{"compound": "WSSe", "system": "2D slab", "method": "r²SCAN", "remark": "doubtful", "electron affinity [eV]": 4.0}